DFT results

1. ordered MoSe1.5Te0.5 [P3m1, trigonal], biaxial ε∥ = -3%, (0001) plane: PBE+D3(BJ) lattice constant a 3.231 Å, lattice constant c 13.13 Å, density 7.780 g/cm³, mean distance to the nearest neighbour 2.545 Å, shortest distance from Mo to its first shell of neighbours 2.509 Å, longest distance from Mo to its first shell of neighbours 2.694 Å
2. NbMoPt4Si6 [Pm, monoclinic], under uniaxial strain of -0.5% in the [010] direction: MACE-MPA-0 (machine-learned potential) volume 15.0 Å³/atom
3. δ-Al3Ni2, under uniaxial strain of +0.8% in the [0001] direction: EAM (force field) energy relative to the unstrained cell 0.269 meV/atom, uniaxial stress, positive in tension 0.672 GPa
4. InGa2AlSb4 [Pmm2, orthorhombic], P = 6 GPa: PET-OMat-S (machine-learned potential) (remark: without LO-TO splitting) highest zone-center phonon 349 cm-1
5. WC [F-43m]: DFT-PBE (remark: without LO-TO splitting) highest zone-center phonon 596 cm-1
6. Ti2HfCN2 [P3m1, trigonal]: DFT (r2SCAN) (remark: doubtful: it includes the strain energy of another functional's geometry) formation energy -1.69 eV/atom
7. ordered Hf0.5Ti0.5O2 [P21/c, monoclinic]: DFT (LDA) density 7.256 g/cm³, mean distance to the nearest neighbour 1.955 Å, lattice constant a 5.547 Å, lattice constant b 4.685 Å, lattice constant c 5.564 Å, β of the conventional cell 113.2 ° [measured: Hf0.5Ti0.5O2 (Pbcn): density 7.21 g/cm³]
8. GeSiO2S2 [C2], +2.25% shear strain between [010] and [100]: DFT-PBEsol energy relative to the unstrained cell 0.950 meV/atom, shear stress 0.757 GPa
9. TiVO4 [Pmmm], -1% biaxial strain in the (001) plane: DFT-PBE magnetic moment 0.17 μB/atom
10. GeC (germanium carbide), nanosheet, uniaxial strain of +0.8% parallel to the shortest primitive vector: DFT-PBEsol (remark: without LO-TO splitting) highest zone-center phonon 858 cm-1
11. GaAlN2 [R-3m]: DFT-PBEsol shear modulus (Hill average) 177.7 GPa, Young's modulus (Hill average) 430.2 GPa, elastic constant C11 544.3 GPa, elastic constant C12 122.1 GPa, elastic constant C13 77.41 GPa
12. TiWCo3Ni3 [Pmm2, orthorhombic], in the unit cell of TiWRu3Ni3: DFT (LDA) magnetic moment 0.07 μB/atom